Simulation summary

Within harmonic transition-state theory on optB88-vdW//rev-vdW-DF2, the reaction Ru(CH2CHCHCH2)(PhEt)* → Ru(CH2CHCHCH)(PhEt)* + H* on Ru(0001) (PhEt: ethylbenzene) (remark: the same calculation in rev-vdW-DF2 missed its lab check on barriers) is found to have a log10 of the forward rate constant in s⁻¹ (200 °C) of 7.7, a log10 of the forward rate constant in s⁻¹ (300 °C) of 8.5, a log10 of the forward rate constant in s⁻¹ (400 °C) of 9.1, a log10 of the backward rate constant in s⁻¹ (300 °C, per site at unit coverages) of 0.2 and a log10 of the reaction probability per collision from the gas (300 °C) of 0.0.